First-principles data

- hexagonal In2BiSb3 (P-6m2): DFT (r2SCAN) (remark: doubtful: the cell and its end members may not have kept one structure) InBi2–InSb2 mixing energy (P6/mmm endmembers as reference) 2.028 meV atom⁻¹